Calculated properties

At the PBEsol level, VCo3 (space group I4/mmm) shows a ΔEf of -0.15 eV/atom.

According to PET-MAD-S 1.6 (machine-learned potential), Sr3Mg2Ag2P4 (space group P-3m1) (remark: without LO-TO splitting) has a highest phonon wavenumber at q = 0 (without LO–TO splitting) of 337 cm^-1.

At the rev-vdW-DF2 level, C6H12N2PdS4 (space group P-1) (at a pressure of 1.5 GPa) (remark: doubtful) shows a me* of 4.76 m_0.

At the LDA level, ordered KAl0.5In0.5Sb (space group Cm) shows an elastic Debye temperature θD of 160.6 K.

According to PBEsol, ordered BaZr0.5Ti0.5O3 (space group P4/mmm) has a ΔEf of -3.33 eV/atom.

At the N12-SX level, Tl2Al3P3S3 (space group Pmm2) shows a theoretical bandgap energy of 1.74 eV.

At the PBEsol level, CoRuAgCu (space group Pmm2) shows a magnetic moment of 0.50 μB/atom.

At the r2SCANh level, ordered CdSe0.125S0.375Te0.5 (space group C2) (at the lattice parameters of Hg8SeS3Te4) shows a theoretical minimum direct band gap of 1.587 eV.